With PBEsol ΔSCF on r2SCAN+rVV10 geometries, we obtain for a surface Pt atom (bonded to H and 9 Pt; level with the adsorbate-free surface's top heavy atom; one of 3 alike) beside the adsorbed product of the step SiHMe3 → SiMe3* + H* on uncovered (111) face of platinum (adsorbate coverage of 0.94 per nm²) (remark: its lab check passed, but had no case like this; the program warned about the relaxation's electronic state; the product may have lower forms) a core-level Pt 4f7/2 binding energy (from the Fermi level, calibrated to one measured line) of 70.84 eV and a core-level Pt 4f7/2 binding-energy shift (relative to the substrate's own line) of -0.22 eV.